Simulation summary

With HSE, we obtain for the (010) surface of monoclinic BeSiAsP [Cc] (SiAs termination above BeP, from the bulk band edges) an electron affinity of 4.03 eV.
Calculations on the (110) surface of cubic InAuTi [F-43m] (InAuTi termination above InAuTi, from the bulk band edges) with r²SCAN yield an electron affinity of 4.09 eV.
With r2SCAN+U, we obtain for the (01-12) surface of rhombohedral MoGaF₆ [R-3] (F termination above 2 F, from the bulk band edges) an electron affinity of 4.53 eV.
With HSE, we obtain for the (100) surface of tetragonal GaTlTe₂ [I4/mcm] (Te termination above TlGa, from the bulk band edges) an electron affinity of 4.57 eV.
Calculations on the (111) surface of FeF3 [Pm-3m] (ending in half a plane of F over Fe, from the bulk band edges) with HSE yield an electron affinity of 6.66 eV.
With r²SCAN, we obtain for the (01-12) surface of rhombohedral SrBa₂TeO₆ [R-3] (O termination above 2 Ba, from the bulk band edges) an electron affinity of 0.22 eV.
Calculations on the (100) surface of orthorhombic CrYO₃ [Pnma] (2 O termination above Y, from the bulk band edges) with r2SCAN+U yield an electron affinity of 2.58 eV.
Calculations on the (010) surface of monoclinic VAgP₂S₆ [P2/c] (Ag termination above 2 S, from the bulk band edges) with r2SCAN+rVV10 yield an electron affinity of 5.25 eV.
With HSE, we obtain for the (010) surface of orthorhombic Rb₂Se₃ [Cmc2₁] (Se termination above 2 Se, from the bulk band edges) an electron affinity of 3.65 eV.
Calculations on the (100) surface of monoclinic ZnB₂O₄ [C2/c] (B termination above 2 O, from the bulk band edges) with HSE yield an electron affinity of 1.38 eV.
Calculations on the (10-14) surface of rhombohedral TiMgN₂ [R-3m] (TiMgN2 termination above TiMgN2, from the bulk band edges) with r²SCAN yield an electron affinity of 3.55 eV.
Calculations on the (01-12) surface of rhombohedral Al₇GaO₁₂ [R-3] (half a layer of O termination above 4 O and 4 Al, from the bulk band edges) with r²SCAN yield an electron affinity of 2.57 eV.